Calculated properties

HSE06 on r2SCAN geometries predicts that an In atom (bonded to 5 O; 2.06 Å from the defect) at an O vacancy (charge 0; the missing O was bonded to 3 In and 1 Ga; nearest metals In at 2.1 Å, In at 2.1 Å, Ga at 2.2 Å, In at 2.4 Å and In at 2.6 Å) in amorphous In-Ga-Zn oxide (In:Ga:Zn = 3:1:1) (remark: such values missed their lab check, which had only other elements; a learned potential made the glass; it may ionize in a larger cell) has a C_Q (e²qQ/h) of ¹¹⁵In of -218 MHz. harmonic transition-state theory on RPBE//rev-vdW-DF2 gives the dissociation of adsorbed CH3CCHC(CH2)O into adsorbed CH3CCHCCH2 and O on the Ni/Si-terminated NiSi(111) surface a log₁₀ of the forward rate constant k_f (s⁻¹) at 200 °C of 4.2, a log₁₀ of the forward rate constant k_f (s⁻¹) at 300 °C of 5.9, a log₁₀ of the forward rate constant k_f (s⁻¹) at 400 °C of 7.1 and a 300 °C reverse rate constant per site at unit coverages, log10(k/s⁻¹) of -6.6. r2SCAN+rVV10 predicts that an O-vacancy center near the interface of a nitrided SiO2 gate dielectric on polar-oriented 4H-SiC (0.4 Å into the amorphous SiO2 from interface 1, the Si face, (0001), of 4H-SiC against nitrided SiO2, total charge 0, reaction: Si-Si + H2 → Si-H + H-Si) (remark: one path at one site in one model; may include a change elsewhere in the stack; not checked against measurements) has a barrier for the forward reaction of 1.83 eV, a barrier height for the reverse reaction of 2.17 eV and a ΔE = E_final − E_initial of -0.34 eV. r2SCAN meta-GGA predicts that a Ga atom (bonded to 4 O; 3.67 Å from the defect) at an O vacancy (charge +2; the missing O was bonded to 1 Ga and 2 Zn; nearest metals Ga at 1.8 Å, Zn at 2.6 Å, Zn at 3.0 Å, Zn at 3.3 Å and Zn at 3.5 Å) in amorphous indium gallium zinc oxide with an atomic ratio of In:Ga:Zn = 1:3:6 (remark: such values missed their lab check; a learned potential made the glass; includes a lasting rearrangement of the glass) has a ⁷¹Ga C_Q of -11.3 MHz and an asymmetry η_Q of the quadrupole coupling tensor of 0.62. CCSD(T)//PBE0-D3(BJ) predicts that the gas-phase reaction Hf(tBu)(OMe)3 → HfH(OMe)3 + Me2C=CH2 (remark: not checked against measurements) has a single-step enthalpy barrier at 298 K of 154.0 kJ/mol. r2SCAN with semicore states predicts that a Ga atom (bonded to 4 O at 1.81 to 1.95 Å) (the lower in coupling of 2 such) in low-density a-InGaZnO4 (ρ = 4.75 g/cm³) (defect-free, melt-quenched sample 4) (remark: such values missed their lab check; a learned potential made the glass) has a ⁷¹Ga C_Q of 24.1 MHz. DFT (PBEsol) gives La on Hf's site in monoclinic HfO2 in P21/c (charge -1) an on-site force constant of La along the softest direction of 17.0 eV/Å², an on-site IFC of La (intermediate axis) of 21.0 eV/Å² and a La self-force constant along the stiffest principal axis of 24.5 eV/Å². RPBE//rev-vdW-DF2 predicts that hexagonal Al5Co2 in P6_3/mmc has an enthalpy of formation at 298 K (harmonic approximation) of -0.429 eV atom⁻¹. ωB97M-V/C-PCM//B3LYP-D4 predicts that rupture of the silicon–oxygen bond of the low-k organosilicate model compound Si(OSiH3)2(CH3)-OSiH3 by HCl in an aqueous medium (with 3 extra waters treated explicitly, 1 mol L⁻¹ preassembled etchant, direct pathway involving no adduct) (remark: this method missed its lab check) has a Gibbs energy of activation at 25 °C taken as the largest increase from the reactants or any preceding minimum of 89.0 kJ/mol and a log10 of the reaction rate per bond in 1/s from the Eyring equation at 25 °C with the preassociated etchant complex at 1 M of -2.8. r2SCAN on HSE06 geometries predicts that an Al-site vacancy in α-Al2O3 in R-3c (charge -2, spin 1/2, about C1 symmetry, nucleus: Al with 6 O at 1.91 to 1.93 Å, part of the defect, 3.76 Å from the atom with the most spin) (remark: the isotropic part lacks core polarization) has an isotropic hyperfine parameter a for ²⁷Al of -0.60 MHz and a b(²⁷Al) = (A_∥ − A_iso)/2 of 0.32 MHz. harmonic transition-state theory on rev-vdW-DF2 predicts that scission of surface-bound Co(PF2)(PF3)2 into surface-bound Co(PF3)2 and PF2 on the Al/Co termination of CoAl(110) (remark: this method missed its lab check on barriers; no saddle, as the path falls straight to the products) has a 300 °C reverse rate constant per site at unit coverages, log10(k/s⁻¹) of 7.7. CCSD(T)//PBE0-D3(BJ) predicts that the gas-phase reaction SiF3(SMe) → SiF3 + SMe (remark: not checked against measurements) has a bond strength as the dissociation enthalpy at T = 298 K of 387.6 kJ/mol. r2SCAN on r2SCAN+rVV10 geometries gives B in place of Al at the 180° domain wall on (21-30) in wurtzite AlN (an IDB* with a kink every 2½ cells, whose step moves those kinks, at -2% biaxial strain across the polar axis, charge 0, one defect per 81 Å² of wall) (remark: not checked against measurements) a defect–domain-wall binding energy (positive = attractive) of 0.307 eV and an energy difference between the two domains (absolute value) of 0.000 eV. RPBE//PBE0-D3(BJ) predicts that the gas-phase reaction Zr(N(CH3)2)4 → Zr(CH3NCH2)(N(CH3)2)2 + HN(CH3)2 (remark: the same calculation in ωB97M-V missed its lab check on main-group barriers; the saddle lies below the separated products) has a single-step activation enthalpy at 298 K of 136.9 kJ/mol. rev-vdW-DF2 predicts that N solute at the Ru(0001)∥BLG coincidence-lattice interface (one solute atom per 0.82 nm², matched at 13:16 surface cells, rotated by 13.9°, graphene strained by -1% and -1%) (remark: not checked against measurements; an idealized interface, with no sites tried inside the graphene) has a segregation energy from interstitial solution in bulk ruthenium to the energetically most favourable site (negative if bound) of -1.75 eV. r2SCAN+rVV10 gives the etch step (*Cl)2(*O)(*OH)TiCl2 → the surface without it + TiCl4(g) (TiCl4 leaving; once the site has reacted with 4 HCl) on bare anatase TiO2 (101) slab (lateral cell area of 1.16 nm²) (remark: not checked against measurements; the saddle covers only part of the step; the saddle may be that of another motion) a kinetic barrier of 1.22 eV, a reverse barrier height referenced to the adsorbed products of 0.07 eV and an overall barrier including desorption (largest rise from any state to a later one) of 1.82 eV.